Simulation summary

| Crystal | Symmetry | Case | Functional | Result |
|---|---|---|---|---|
| SrNiCuGe | R3m | wavelength: 633, thickness: 10 | PBEsol | plasma energy (minimum over polarisation directions) 2.00 eV; reflectance at 633 nm 57 %; localized surface plasmon resonance quality factor −ε_1/ε_2 at 633 nm 0.50; CIELAB L* 73; a* (redness/greenness) 8; b* component in CIE L*a*b* color space 6 |
| SrPd2Al2 | I4/mmm | wavelength: 633, thickness: 10 | PBEsol | plasma energy (minimum over polarisation directions) 3.90 eV; second-highest principal plasma energy divided by the highest 1; reflectance at 633 nm 83 %; localized surface plasmon resonance quality factor −ε_1/ε_2 at 633 nm 2.09; CIELAB L* 90; a* (redness/greenness) -4 |